We ran transition-state theory on optB88-vdW//r2SCAN+rVV10 (no better than guessing on published processes) on the initial uptake of (cyclopentadienyl)tris(dimethylamido)hafnium after the inhibitor aniline (100 Pa; a full layer wherever it stays) on Cu(111) (clean) vs. a-SiO$_{2}$ (4.1 OH nm⁻²) (precursor partial pressure 10 Pa) (remark: r2SCAN+rVV10 missed its lab check on sticking probabilities; first steps on ideal surfaces, not a film's selectivity; one patch of a glass that a learned potential made; the slab has a lower form; this approach missed its lab check on selectivity; uptake on Cu(111) is rough) and found that its log10(R_Cu(111)/R_SiO$_{2}$) for uptake at 150 °C is -0.1, its log10(R_Cu(111)/R_SiO$_{2}$) for uptake at 250 °C is -0.8 and its log10(R_Cu(111)/R_SiO$_{2}$) for uptake at 350 °C is -1.6.